Simulation summary

regular near-interfacial C-C bond in SiO2-on-4H-SiC model 4 (polar basal planes), 1.1 Å into the 4H-SiC from interface 1, the Si face, (0001), of 4H-SiC against SiO2, total charge 0, reaction: C-C + NH3 → C-NH2 + H-C / r2SCAN+rVV10 (remark: one path at one site in one model; not checked against measurements) / forward reaction barrier 3.14 eV / reverse energy barrier 1.79 eV / EFS − EIS 1.35 eV